{"compound": "cubic MgAg2Cd", "space_group": "Fm-3m, No. 225", "method": "r2SCAN", "reflectance (450 nm) [%]": 69, "reflectance (550 nm) [%]": 49, "reflectance (633 nm) [%]": 73, "reflectance (650 nm) [%]": 80}